anatase TiO2 (space group I41/amd), Co on Ti's site, charge -1, spin 2, about Cs symmetry, nucleus: Ti with 6 O at 1.92 to 1.99 Å, 3.7 Å from the atom with the most spin by r2SCAN on HSE06 geometries (remark: hardly checked against measurements for such a metal; in a test radical the isotropic part was over 25% off the all-electron value) → ⁴⁷Ti Fermi contact term a$_{iso}$ -1.42 MHz, ⁴⁷Ti anisotropic hyperfine coupling b (A∥ = a + 2b) -0.36 MHz
MgZnO2 (Pmc21) with Ce on 12.5% of the Mg sites (2.6×10²¹ cm⁻³), ordered alloy, periodic array of neutral dopants, at the undoped r2SCAN lattice, no spin-orbit coupling by r2SCAN meta-GGA (remark: not checked against measurements) → mean energy of the second-lowest majority-spin Ce f level in the conduction band (above the valence band edge) 5.20 eV, bottom of the second-lowest majority-spin Ce f level in the conduction band (above the valence band edge) 4.61 eV, top of the second-lowest majority-spin Ce f level in the conduction band (above the valence band edge) 6.17 eV, filling of the second-lowest majority-spin Ce f level in the conduction band 0.0 %, share on Ce of the second-lowest majority-spin Ce f level in the conduction band 87 %
HCHO adsorbed on Mo(110) precovered with 2.7 CH2CHCH2 per nm², 1.12 nm² cell by optB88-vdW//rev-vdW-DF2 (remark: the same calculation in rev-vdW-DF2 missed its lab check on clean surfaces) → adsorption energy (negative values indicate binding) -2.19 eV, adsorption energy difference from the bare surface (positive if weaker) 0.14 eV
wurtzite-type AlN with magnesium substituted on 16.7% and titanium on 16.7% of the cation sites, (0001) thin film, in-plane biaxial strain +3%, one Al$_{32}$Mg$_{8}$Ti$_{8}$N$_{48}$ quasirandom supercell, homogeneous ferroelectric switching along the path through the planar h-BN-like configuration by r2SCAN+rVV10 (remark: this method missed its lab check; real films switch at far lower fields) → homogeneous-switching coercive field from the path's steepest slope, forward 9.5 MV/cm, intrinsic switching field from the maximum slope of the energy path, backward 9.1 MV/cm
amorphous InGaZnO_x (In/Ga/Zn molar ratio 3/2/1), Zn atom (bonded to 4 O; to 5 O without the defect; 3.63 Å from the defect) at interstitial H (charge +1; as a hydroxyl; nearest metals Zn at 2.4 Å, In at 2.6 Å, Zn at 2.8 Å, Ga at 3.2 Å and Ga at 3.4 Å) by HSE06 on r2SCAN geometries (remark: such values missed their lab check; a learned potential made the glass; the sign means little, as η is near 1) → C_Q(⁶⁷Zn) -16.6 MHz
hydroxylated α-Al$_{2}$O$_{3}$(0001) surface (15.3 bridging OH nm⁻²), reaction O-AlMe(OiPr)* + H2O2 → O-Al(OMe)(OiPr)* + H2O (oxidant's insertion; following O-H* + AlMe2(OiPr) → O-AlMe(OiPr)* + CH4; the grafted Al is bonded to one O and one OH of the surface), 1.37 nm² surface cell by transition-state theory on r2SCAN+rVV10 (remark: not checked against measurements) → log10 of the reaction rate per free site in s⁻¹ from the gas at 1 Torr and 400 °C 4.5, log10 of the surface reaction rate constant in s⁻¹, starting from the adsorbed state, at 100 °C 6.0, log10 of the surface reaction rate constant in s⁻¹, starting from the adsorbed state, at 200 °C 7.4, log10 of the surface reaction rate constant in s⁻¹, starting from the adsorbed state, at 300 °C 8.3, log10 of the surface reaction rate constant in s⁻¹, starting from the adsorbed state, at 400 °C 9.0
cubic aluminium arsenide, As vacancy defect adjacent to a C substitutional on As (Vac$_\text{As}$–C$_\text{As}$), charge 0, Cs symmetry, local vibrational mode: the highest of 11 found about its light atoms, mainly a stretch of Al-C by PBEsol at r2SCAN's lattice (remark: the defect has a further local mode, which wasn't calculated) → harmonic wavenumber for a supercell of 64 lattice sites with single-k-point sampling 687 cm^-1
amorphous InGaZnO_x (In/Ga/Zn molar ratio 2/1/1), H atom (neighbours In at 2.02 Å (which has 5 O), Zn at 2.02 Å (3 O), In at 2.09 Å (4 O); nearest O at 2.43 and 2.54 Å) at an O vacancy with one H 2.0 Å away (charge 0; as H on metal; the missing O was bonded to 2 In and 2 Zn; the metals nearest to the vacant site are In at 2.1 Å, In at 2.2 Å, Zn at 2.2 Å, Zn at 2.4 Å and Zn at 3.4 Å) by HSE06 on r2SCAN geometries (remark: a learned potential made the glass; it may ionize in a larger cell; this form is never the stable one in HSE06) → s contribution to the local spin moment in the PAW sphere 0.014 electrons
InSb (space group F-43m), in shear on (111) along [-1-12], other stresses relaxed by RPBE → true shear stress τ at γ = 21% 3.30 GPa, true shear stress τ at γ = 24.5% 3.66 GPa, true shear stress τ at γ = 28% 3.74 GPa, true shear stress τ at γ = 31.5% 3.65 GPa
elementary step HCOOH* ⟶ CHOH* + O* on a Ru(10$\bar{1}$5) surface precovered with 2,3-dimethylbutadiene at 1.2 nm⁻², 1.69 nm² cell, dmbd: 2,3-dimethylbutadiene by RPBE//rev-vdW-DF2 (remark: any barrier to entering the layer is left out) → E$_{TS}$ relative to the gas-phase reactant 0.26 eV
amorphous InGaZnO_x (In/Ga/Zn molar ratio 1/3/6), O atom (bonded to 1 In and 3 Zn; 3.34 Å from the defect) at interstitial H (charge -1; as a hydroxyl; nearest metals Ga at 2.5 Å, Zn at 2.7 Å, Ga at 2.8 Å, Zn at 2.9 Å and In at 2.9 Å) by r2SCAN meta-GGA (remark: not checked against measurements; a learned potential made the glass; metals trap two of the electrons, and in HSE06 such forms are almost never as stable as charge +1; includes a lasting rearrangement of the glass; without the cell's charged background, about 0.2 eV higher per unit of positive charge; with the core hole its sign may differ) → initial-state O 1s core-level shift (CLS) from the mean O binding energy in the defect-free film -0.26 eV, O 1s BE shift (initial state only, same atom, defective minus pristine) 0.05 eV
amorphous InGaZnO_x (In/Ga/Zn molar ratio 1/4/1), O atom (bonded to 1 In and 3 Ga; 3.14 Å from the defect) at an O vacancy (charge +2; the missing O was bonded to 1 In and 2 Ga; nearest metals Ga at 2.6 Å, In at 2.6 Å, Ga at 2.8 Å, Ga at 3.0 Å and Ga at 3.2 Å) by LAK on r2SCAN geometries (remark: such values missed their lab check; a learned potential made the glass; the sign means little, as η is near 1) → NQCC C_Q for ¹⁷O 2.71 MHz
initially bare Ta(110), after adsorbing 4.3 O per nm², 0.92 nm² cell by r2SCAN+rVV10 (remark: this method missed its lab check on level shifts) → work function 4.38 eV, change in surface work function compared with the surface before modification -0.57 eV
initially bare 4H-SiC(11-20), after adsorbing 14.9 Br per nm², 1.07 nm² cell by r2SCAN+rVV10 (remark: a rebuilt layer, which a real surface needn't reach; from a provisional projection) → pre-modification mean ICOHP of the back bonds to C that survive, at surface Si that becomes bonded to 1 added Br -7.70 eV, back-bond strength as mean ICOHP after modification, intact Si–C bonds of surface Si bonded to 1 added Br -7.62 eV
c-indium sesquioxide, Na substitutional on In (Na$_\text{In}$), In site surrounded by 6 O atoms averaging 2.18 Å away, m$_{tot}$(q = -1) = 1 μB, m$_{tot}$(q = -2) = 0 μB by HSE06 hybrid DFT (remark: one charge is never the lowest (negative U)) → (1-/2-) defect level above the top of the valence band 1.15 eV, (1-/2-) defect level below the bottom of the conduction band 1.45 eV
amorphous GaZnO_x (Ga/Zn = 1/2), Zn atom (bonded to 4 O at 1.92 to 2.09 Å), quenched, defect-free, sample ID 6 by r2SCAN meta-GGA (remark: such values missed their lab check; a learned potential made the glass) → C_Q(⁶⁷Zn) 34.9 MHz, EFG tensor asymmetry 0.59
Co (space group P63/mmc), F trapped at a vacancy, ferromagnetic, F next to 9 Co, including the vacancy's formation, F taken from HF with release of H2 by RPBE (remark: not checked against measurements) → solution energy without ZPE correction 3.44 eV, ZPE-corrected solution energy 3.36 eV
a-HfO$_{2}$ functionalized with OH at 6.7 groups/nm², surface O atom (bonded to 3 Hf, and to Hf of the adsorbate; 2.6 Å below the adsorbate-free surface's top heavy atom) beside the adsorbed product of the step O-H* + O-Hf(NEtMe)3* → (O)2Hf(NEtMe)2* + HNEtMe (earlier: Hf(NEtMe)4 binds at O-H and loses NEtMe as HNEtMe), adsorbate coverage of 0.84 per nm² by PBEsol ΔSCF on r2SCAN+rVV10 geometries (remark: its lab check passed, but had no case like this; one small patch, and a learned potential made the glass; the product may have lower forms) → binding energy E$_{b}$ of the oxygen 1s level with respect to the vacuum level of the surface without adsorbates (calibrated to one measured line) 534.98 eV, XPS chemical shift of O 1s from the substrate component 0.47 eV
a Ga vacancy near the interface of pseudomorphic Al0.25Ga0.75N on GaN(0001), 1.6 Å into the GaN from interface 2, the N face, (000-1), of GaN against Al0.25Ga0.75N, at a site bonded to 4 N by HISS (remark: one site in one model; a broken-symmetry spin state; the same calculation in HSE06 missed its lab check) → effective Hubbard correlation energy U of the defect at charge 0 0.13 eV
monoclinic ZrO2 (space group P21/c), Sc on Zr's site next to interstitial H, charge -1, spin 1/2, about C1 symmetry, nucleus: Zr with 7 O at 2.04 to 2.29 Å, 3.39 Å from the atom with the most spin by PBEsol on HSE06 geometries (remark: this charge is never the stable one) → spin density integrated over the atom's Voronoi cell 0.059 electrons
wurtzite ZnO with Zr on 2.08% of the cation sites and compensating vacancies on 2.08% of the cation sites, stress-free, one quasi-random Zn46ZrO48 cell by r2SCAN meta-GGA (remark: not checked against measurements) → longitudinal bulk acoustic wave velocity along the c axis, open circuit 6.18 km s⁻¹
P/N co-substituted anatase TiO$_{2}$ with 1 P on the Ti sublattice and 1 N on the O sublattice per 16 f.u., most stable of the configurations tested, unstressed, P1 space group by r2SCAN+rVV10 (remark: not checked against measurements) → effective co-ordination number of phosphorus 4, maximum P displacement from the ideal position 0.48 Å, maximum O displacement from the ideal position 0.62 Å, maximum N displacement from the ideal position 0.40 Å
2-atom Pd cluster on the clean buckled-dimer Si(100)-p(2×2) surface, lowest total energy among the structures sampled, no cluster-surface reaction by rev-vdW-DF2 (remark: the same calculation in r2SCAN+rVV10 missed its lab check; an atom lies within the surface; the intact adatom is only metastable) → energy per atom to break the cluster up completely into isolated adatoms on the surface 0.04 eV, single-atom removal energy, referenced to an isolated adatom on the surface 0.08 eV
AlN, layered hexagonal, buckling suppressed by constraint, cation-site dopants Li (8.33%) and Hf (16.7%), fully relaxed, single Al$_{36}$Hf$_{8}$Li$_{4}$N$_{48}$ SQS by DFT-LDA (remark: not checked against measurements) → cell length a 3.374 Å, lattice constant c 4.182 Å